In2Ga5AlP8 (space group P3m1, #156)
functional: PET-OMAD-S (machine-learned potential)
wavenumber of the lowest-lying optical phonon at the Brillouin zone centre (negative if imaginary): 31.95 cm-1

GaP (space group P63/mmc)
functional: r2SCAN+rVV10
wavenumber of the lowest-lying optical phonon at the Brillouin zone centre (negative if imaginary): -89.53 cm-1

Ta2O5 (space group Cmmm, #65)
functional: DFT (LDA)
wavenumber of the lowest-lying optical phonon at the Brillouin zone centre (negative if imaginary): 18.50 cm-1

NbP (space group I41md, #109), +1.5% biaxial strain in the (001) plane
functional: DFT-PBE
wavenumber of the lowest-lying optical phonon at the Brillouin zone centre (negative if imaginary): 168.6 cm-1